Computed values

Formula, Symmetry, Functional, Result
Al3FeNa4O8, P1, r2SCAN+U, mean Bader charge on sodium atoms 0.87 e; mean Bader charge on iron atoms 1.81 e; mean Bader charge on aluminum atoms 2.56 e; mean Bader charge on oxygen atoms -1.62 e
ordered Mg0.5Zn0.5Cu, Fm-3m, DFT-r2SCAN, mean Bader charge on magnesium atoms 1.59 e; mean Bader charge on copper atoms -0.71 e; mean Bader charge on zinc atoms -0.17 e